CdCu2GeSe4 (Pmn2_1, no. 31) by GW (G0W0 from HSE06) → calculated least direct gap 1.24 eV, calculated band gap with spin-orbit coupling 1.21 eV, calculated least direct gap with spin-orbit coupling 1.21 eV; vs lab value: band gap 1.2 eV (orthorhombic), band gap 1.2 eV (wurtz-stannite, 300 K, direct)